Simulation summary

According to RPBE, PbLi2NSb (P4/mmm, no. 123) has a bulk modulus K of 48 GPa.
At the PET-OMat-S (machine-learned potential) level, MoHfN2 (P-3m1, no. 164) shows a bulk modulus K of 273 GPa.
At the MACE-MPA-0 (machine-learned potential) level, Hf2Ta3N5 (Amm2, no. 38) shows a bulk modulus K of 340 GPa.
At the MACE-MPA-0 (machine-learned potential) level, CoRhFe2 (Cmmm, no. 65) shows a bulk modulus K of 204 GPa.
According to DFT (LDA), BiCa2Cl (P3m1, no. 156) has a bulk modulus K of 32 GPa.
According to DFT (r2SCAN), palladium(II) selenide (P42/mmc, no. 131) has a bulk modulus K of 90 GPa.
According to DFT (PBEsol), Al2CuCo (P4/mmm, no. 123) has a bulk modulus K of 163 GPa.
At the PET-OMAD-S (machine-learned potential) level, RuIrGe2 (Pmc21, no. 26) shows a bulk modulus K of 196 GPa.
At the SevenNet-l3i5 (machine-learned potential) level, Al3LuO6 (R3, no. 146) shows a bulk modulus K of 191 GPa.
At the rVV10 level, MoSeTe (P63mc, no. 186) shows a bulk modulus K of 46 GPa.
According to SevenNet-l3i5 (machine-learned potential), GaAlBaO3F2 (P-62c, no. 190) has a bulk modulus K of 87 GPa.
According to SevenNet-l3i5 (machine-learned potential), HfSiC2 (P-4m2, no. 115) (remark: doubtful: it relaxed to a cell whose proportions differ from the given one's by over 8%) has a bulk modulus K of 146 GPa.
At the PET-MAD-S 1.6 (machine-learned potential) level, PbSiC2 (P3m1, no. 156) shows a bulk modulus K of 146 GPa.
At the PET-OMAD-S (machine-learned potential) level, B2 ZnY (Pm-3m, no. 221) shows a bulk modulus K of 59 GPa. Experimentally, it has a bulk modulus of 62 GPa.
According to PET-OMat-S (machine-learned potential), W3ZrN4 (C2/m, no. 12) has a bulk modulus K of 293 GPa.
According to DFT (r2SCAN), aluminum nitride (F-43m, no. 216) has a bulk modulus K of 211 GPa. Experimentally, AlN (wurtzite, P63mc) has a bulk modulus of 208 GPa.